DFT results

Q: What does HSE06 give for As on N's site next to Li on Ga's site in wurtzite GaN (space group P63mc) (charge -1, spin 1/2, about C3v symmetry)?
A: The net spin on all the As atoms is 0.47 electrons, the net spin on all the Ga atoms is 0.10 electrons, the net spin on all the Li atoms is 0.04 electrons and the net spin on all the N atoms is 0.39 electrons.

Task: estimate the r2SCAN on HSE06 geometries result for an Ir interstitial defect in gallium monoarsenide (+2 charge state, S = 1/2, symmetry close to Cs).
Answer: net spin on all the As atoms 0.37 electrons, net spin on all the Ga atoms 0.18 electrons and net spin on all the Ir atoms 0.45 electrons